Computed values

crystal & system & method & remark & result \\
\hline
AlMe2Cl adsorbed on hydroxylated monoclinic HfO2(-111), with 2.3 terminal OH, 2.3 bridging OH and 2.3 H2O per nm² & coverage 0.76 per nm², intact & r2SCAN+rVV10 & a bond of the surface opens & shortest Cl(adsorbate)-Hf(surface) bond length 2.77 Å; shortest Al(adsorbate)-O(surface) bond length 1.84 Å; largest Δr(Al–Cl) upon adsorption 0.172 Å; largest Δr(Al–C) upon adsorption 0.027 Å \\
adsorbed SiH2Cl2 on the silicon-terminated (210) surface of HfSi (indexed with b < c < a) & - & rev-vdW-DF2 & - & shortest adsorbate-to-substrate Cl–Hf bond distance 2.54 Å; shortest adsorbate-to-substrate Si–Hf bond distance 2.62 Å; shortest adsorbate-to-substrate H–Hf bond distance 1.96 Å; longest chlorine-silicon bond length in the adsorbate 2.41 Å; longest silicon-hydrogen bond length in the adsorbate 1.66 Å \\